DFT results

Calculations on the $\mathrm{Ge_{Si}}^{0}$ defect (site 7 of 13) in rhombohedral GeSi$_{13}$ [R3m, rhombohedral] (42-atom cell, Si-rich growth conditions) with DFT-PBE yield an E$_{f}$ of -0.02 eV.
With PET-OMat-S (machine-learned potential), we obtain for a neutral P vacancy (site 2 of 4) in GaAl3P4 [P1] (32-atom cell, from the pure elements) an E$_{f}$ of 3.67 eV.
With DFT-PBEsol, we obtain for the $\mathrm{V_{Se}}^{0}$ defect in rhombohedral BaNiSe$_{2}$ [R$\bar{3}$m, rhombohedral] (32-atom supercell, elemental reference states) an E$_{f}$ of 1.30 eV.
With DFT-PBE, we obtain for the $\mathrm{H_{i}}^{0}$ defect in monoclinic ordered Ta$_{0.5}$Nb$_{0.5}$P [Cm, monoclinic] (24-atom supercell, elemental reference states) (remark: doubtful: it includes the strain energy of another functional's geometry) an E$_{f}$ of -0.10 eV.
Calculations on the $\mathrm{V_{Si}}^{0}$ defect in beta-Si$_{3}$N$_{4}$ (28-atom cell, N-rich growth conditions) with DFT (LDA) (remark: doubtful: it includes the strain energy of another functional's geometry) yield an E$_{f}$ of 9.04 eV.
Calculations on the $\mathrm{V_{Ti}}^{0}$ defect in trigonal TiSnS$_{2}$Te$_{2}$ [P3m1, trigonal] (24-atom supercell, elemental reference states) with PET-OMat-S (machine-learned potential) (remark: doubtful: it includes the strain energy of another functional's geometry) yield an E$_{f}$ of 3.59 eV.
Calculations on the $\mathrm{V_{O}}^{0}$ defect (site 3 of 3) in a sheet of H$_{2}$Al$_{2}$SO$_{3}$ (32-atom supercell, elemental reference states) with DFT-r2SCAN (remark: doubtful: it includes the strain energy of another functional's geometry) yield an E$_{f}$ of 4.53 eV.
With MACE-MPA-0 (machine-learned potential), we obtain for a neutral Be vacancy (site 5 of 5) in Be5ZnO6 [Cm] (36-atom cell, from the pure elements) an E$_{f}$ of 7.06 eV.
Calculations on the $\mathrm{Pt_{Ti}}^{0}$ defect in orthorhombic TiPtSi [Pnma, orthorhombic] (24-atom supercell, elemental reference states) with DFT-PBE yield an E$_{f}$ of 1.85 eV.
With DFT-r2SCAN, we obtain for a neutral Be-on-Si antisite in chalcopyrite BeSiN2 [I-42d] (32-atom cell, from the pure elements) an E$_{f}$ of 5.32 eV.
Calculations on the $\mathrm{Se_{Cu}}^{0}$ defect (site 1 of 3) in trigonal CuNiSe$_{2}$ [P3m1, trigonal] (36-atom supercell, elemental reference states) with DFT-PBEsol yield an E$_{f}$ of 0.92 eV.
Calculations on the $\mathrm{Hf_{Mg}}^{0}$ defect (4-fold site) in monoclinic Mg$_{4}$HfZrO$_{8}$ [C2/m, monoclinic] (28-atom supercell, elemental reference states) with DFT-r2SCAN yield an E$_{f}$ of 2.32 eV.
Calculations on the $\mathrm{Sn_{i}}^{0}$ defect in monoclinic SnGe$_{3}$Si$_{2}$N$_{8}$ [C2, monoclinic] (28-atom supercell, elemental reference states) with DFT-PBE (remark: doubtful: it includes the strain energy of another functional's geometry) yield an E$_{f}$ of 8.11 eV.
With revPBE+SOC, we obtain for the $\mathrm{Se_{Te}}^{0}$ defect in trigonal Hf$_{2}$SSe$_{2}$Te [P3m1, trigonal] (24-atom supercell, elemental reference states) (remark: doubtful: it includes the strain energy of another functional's geometry) an E$_{f}$ of -0.87 eV.
With MACE-MPA-0 (machine-learned potential), we obtain for a neutral Si vacancy (site 1 of 3) in Sn2Si3Ge5 [Cm] (30-atom cell, from the pure elements) an E$_{f}$ of 0.14 eV.
Calculations on the $\mathrm{V_{Ge}}^{0}$ defect (next to 4 Si) in trigonal SnSi$_{2}$Ge$_{3}$ [P3m1, trigonal] (24-atom supercell, elemental reference states) with WC (remark: doubtful: it includes the strain energy of another functional's geometry) yield an E$_{f}$ of 2.54 eV.
Calculations on a neutral Ti vacancy in Ti [Fm-3m] (27-atom cell, from the pure elements) with PET-OMAD-S (machine-learned potential) yield an E$_{f}$ of 1.62 eV. Experiment gives Ti (P63/mmc) a vacancy formation energy of 1.27 eV.
Calculations on the $\mathrm{P_{As}}^{0}$ defect (site 1 of 2) in orthorhombic ordered AlP$_{0.4}$As$_{0.6}$ [Imm2, orthorhombic] (30-atom supercell, elemental reference states) with PBE+D3 (remark: doubtful: it includes the strain energy of another functional's geometry) yield an E$_{f}$ of -0.33 eV.
With DFT-PBEsol, we obtain for the $\mathrm{V_{O}}^{0}$ defect (next to 2 Mg and 4 Zn) in cubic ordered Mg$_{0.25}$Zn$_{0.75}$O [Pm$\bar{3}$m, cubic] (32-atom supercell, elemental reference states) an E$_{f}$ of 4.77 eV.
Calculations on the $\mathrm{V_{Cu}}^{0}$ defect in rhombohedral CoCu [R$\bar{3}$m, rhombohedral] (32-atom cell, Co-rich growth conditions) with MACE-MPA-0 (machine-learned potential) yield an E$_{f}$ of 1.46 eV.
Calculations on the $\mathrm{H_{i}}^{0}$ defect in monoclinic Al$_{5}$BP$_{6}$ [Cm, monoclinic] (36-atom supercell, elemental reference states) with DFT-PBE yield an E$_{f}$ of 0.23 eV.
Calculations on the $\mathrm{V_{Ta}}^{0}$ defect in orthorhombic ZrTa$_{2}$Si$_{6}$ [C222, orthorhombic] (36-atom supercell, elemental reference states) with vdW-DF (remark: doubtful: it includes the strain energy of another functional's geometry) yield an E$_{f}$ of 3.40 eV.
Calculations on the $\mathrm{Ni_{Li}}^{0}$ defect (next to 4 In and 4 Li) in cubic Li$_{2}$NiIn [F$\bar{4}$3m, cubic] (32-atom supercell, elemental reference states) with DFT-PBE (remark: doubtful: it includes the strain energy of another functional's geometry) yield an E$_{f}$ of 0.27 eV.
Calculations on the $\mathrm{O_{i}}^{0}$ defect in cubic ordered Hf$_{0.25}$Ti$_{0.75}$N [Pm$\bar{3}$m, cubic] (32-atom supercell, elemental reference states) with SevenNet-l3i5 (machine-learned potential) yield an E$_{f}$ of 0.01 eV.